DFT results

Ca₂Al₂Te₅ in P3̄m1, no. 164, +0.8% biaxial strain in the (0001) plane by rev-vdW-DF2 → volume 33.2 Å^3/atom
C20H10N2 in P-1, at 3 GPa by r2SCAN+D3(BJ) → maximum distance from H to its first-shell neighbors 1.083 angstrom, ΔV/V_0 -12.91 %
AlIrNiGa in F4̄3m, no. 216 by PBEsol (remark: without LO-TO splitting) → highest optical phonon frequency at Γ 309 1/cm
W₂AuSe₄ in Fd3̄m, no. 227 by r2SCAN+rVV10 (remark: doubtful: the cells may be in different spin or electronic states, so their differences needn't come from the stated change) → density of states N(E) averaged over approximately E_F ± 0.4 eV 0.899 states/eV per atom